Q: What does PBEsol, harmonic, on the crystal relaxed again in that give for Rb2ZrF6 (rubidium hexafluorozirconate) [P-3m1] (remark: without LO-TO splitting)?
A: The highest optical phonon frequency at Γ is 569 cm-1.